DFT results

| compound | method | remark | activation barrier from the separately adsorbed reactants [eV] |
|---|---|---|---|
| the reaction Al(CH3)3Cl* + RuCl(CO)3* → Ru(CH3)Cl(CO)3* + Al(CH3)2Cl* on Ru(0001) | optB88-vdW//rev-vdW-DF2 | the same calculation in rev-vdW-DF2 missed its lab check; a bond is so stretched that an adsorbate may be little more than its pieces; close to its periodic image, so may depend on the cell's size; the barrier may be far too high, as the path may not begin at the reactant's lowest pose; the path may not begin at the reactant's pose; only an estimate, as no saddle converged | 2.19 |
| the reaction Al(CH3)2Cl* + TiBr4* → Al(CH3)2BrCl* + TiBr3* on Al-terminated Al3Ti(110) | optB88-vdW//rev-vdW-DF2 | the same calculation in rev-vdW-DF2 missed its lab check; an adsorbate has partly split; the program warned about an electronic state; only an estimate, as no saddle converged | 0.48 |
| surface reaction Ti(CH3)Cl3* + AlI2* → Ti(CH3)Cl2* + AlClI2* on the Al-terminated γ-TiAl(110) surface | RPBE//rev-vdW-DF2 | may include the slab's own magnetism | 0.54 |
| reaction CH3CH* + O* → CH2CH* + OH* on the Rh(211) surface | RPBE//rev-vdW-DF2 | - | 1.45 |
| the reaction cyclo[CCH2CH2CHCCHCH2CH]* + O* → cyclo[CCCH2CH2CCHCH2CH]* + OH* on Ir(111) | RPBE//rev-vdW-DF2 | - | 1.35 |
| reaction N(CH3)2* + N2H4* → HN(CH3)2* + NH2NH* on Mo/N-terminated β-Mo2N(001) | r2SCAN+rVV10//rev-vdW-DF2 | the same calculation in rev-vdW-DF2 missed its lab check; a lower minimum lies just before the saddle; the top lies below the separated reactants or products | -0.23 |
| adsorbed MoH2 + adsorbed H → adsorbed MoH + adsorbed H2 on Si-terminated tetragonal MoSi2(112) | r2SCAN+rVV10//rev-vdW-DF2 | the same calculation in rev-vdW-DF2 missed its lab check; probably too high; only an estimate, as no saddle converged | 1.14 |
| the reaction CH3CH(CH2)NC(CH3)O* + O* → CH3CH(CH)NC(CH3)O* + OH* on Co(0001) | rev-vdW-DF2 | this method missed its lab check | 1.10 |